DFT results

Calculations on C at the Σ9 (111)/(-1-15)[1-10] asymmetric tilt grain boundary in fcc Cu (one solute atom per 1.00 nm²) with RPBE (remark: only its sign in r2SCAN was checked against measurements) yield an effect of solute on work of separation, per solute atom, Rice-Wang (positive = cohesion-enhancing, negative = embrittling), ground-state solute site on either fracture surface of -0.34 eV.
Calculations on hcp Ru (11-22)[1-100] symmetric tilt grain boundary containing Zn (areal solute density 1/0.95 nm⁻²) with DFT (PBEsol) (remark: only its sign in r2SCAN was checked against measurements) yield an effect of solute on work of separation, per solute atom, Rice-Wang (positive = cohesion-enhancing, negative = embrittling), ground-state solute site on either fracture surface of -1.32 eV.
With RPBE, we obtain for nitrogen solute at the Σ3[1-10](111) symmetrical tilt grain boundary in body-centered cubic molybdenum (areal solute density 1/0.69 nm⁻²) (remark: only its sign in r2SCAN was checked against measurements) an effect of solute on work of separation, per solute atom, Rice-Wang (positive = cohesion-enhancing, negative = embrittling), ground-state solute site on either fracture surface of 0.05 eV.